PET-OMat-S (machine-learned potential) predicts that intermetallic Hf5W (space group P4/mmm) (remark: without LO-TO splitting) has a highest optical phonon frequency at Γ of 131 1/cm.
DFT (PBEsol) gives intermetallic ScZrRuCu (space group F-43m) (in the ScZrRuIr lattice) an average DOS within approximately ±0.2 eV of the Fermi level of 0.668 states/eV per atom, a polarization-averaged intraband plasma energy of 4.549 eV and a ρ × λ (directional average) of 10.66 10⁻¹⁶ Ω m².
HSE06 hybrid DFT predicts that intermetallic CrWCu8 (space group P2/m) (remark: doubtful: the cell and its end members may not have kept one structure) has an excess enthalpy over a mechanical mixture of R-3m WCu4 and R-3m CrCu4 of -21.75 meV/atom.
r2SCAN meta-GGA gives zirconium oxide (Zr2O) (space group P-3m1) an average DOS within approximately ±0.2 eV of the Fermi level of 0.278 states/eV per atom, a Fermi-surface average of vF of 5.977 10⁵ m/s, a polarization-averaged intraband plasma energy of 4.244 eV, an intraband plasma energy for polarisation parallel to the basal plane of 3.422 eV, a Drude plasma energy ħω_p along the c axis of 5.534 eV and a ρ × λ (directional average) of 17.67 10⁻¹⁶ Ω m².
PBEsol+U gives stannite SnCoAg2S4 (+1.6% equibiaxial strain in (100)) a magnetization M of 0.00 μB/atom.
HSE06 hybrid DFT predicts that intermetallic Pd7Pb (space group I4/mmm) has a minimum optical phonon frequency ω_min at the Γ point (imaginary modes negative) of 81.13 1/cm.
DFT (PBEsol) gives strontium arsenide (Sr3As2) (space group P-3m1) (remark: doubtful) an εs of 17.7.
DFT (PBEsol) gives intermetallic Zr2VFe3 (space group R-3m) (at 12 gigapascals) a magnetization M of 0.23 μB/atom.
optPBE-vdW predicts that NbTa3As4O4 (space group P1) has an enthalpy of formation of -1.35 eV/atom.
AM05+U predicts that Zn2Ba2Sb2O (space group P63/mmc) has a hole effective mass (harmonic mean over directions) of 0.111 m_0.
DFT (PBEsol) predicts that PbSnGe4S2Te4 (space group Cm) (remark: doubtful) has a hole effective mass (harmonic mean over directions) of 0.104 m_0.
In the lab, Cu (fcc, Fm-3m) shows a bulk modulus of 140 GPa. r2SCAN meta-GGA gives hcp Cu (space group P63/mmc) (remark: doubtful: two programs disagree under PBEsol) a bulk modulus K of 161 GPa.